According to the study of a defect in HSE06 (with r2SCAN+rVV10's lattice and size correction), hafnium at the indium position in Be2InAsTe2 [Cc] has an E_C − E_D for Hf (HSE06) of 0.89 eV, a defect acceptor charge transition level (CTL) relative to E_V from the HSE06 hybrid functional of 2.13 eV and a HSE06 trap depth of the deepest defect level, relative to the nearest band edge of 0.89 eV. According to the study of a defect in HSE06 (with r2SCAN's lattice and size correction), hafnium at the aluminum position in ZnGaAl2SiN5 [P21] has an E_C − E_D for Hf (HSE06) of 0.36 eV, a defect acceptor charge transition level (CTL) relative to E_V from the HSE06 hybrid functional of 4.64 eV and a HSE06 trap depth of the deepest defect level, relative to the nearest band edge of 0.36 eV. According to the study of a defect in HSE06 (with r2SCAN+rVV10's lattice and size correction), hafnium at the scandium position in ordered ScGa0.5Al0.5S3 [R3m] has an E_C − E_D for Hf (HSE06) of 0.08 eV and a HSE06 trap depth of the deepest defect level, relative to the nearest band edge of 0.08 eV.